Calculations on tetragonal TiNbAl6 in P4/mmm, #123 with SevenNet-0 (machine-learned potential) yield a lowest optical phonon at the zone centre (negative if imaginary) of 88.93 cm⁻¹. Calculations on monoclinic AgHfNbO5 in C2/c, #15 with PBEsol yield a lowest optical phonon at the zone centre (negative if imaginary) of -45.48 cm⁻¹, a mean electronic relative permittivity of 4.406 and a long-wavelength refractive index (mean over directions) of 2.099.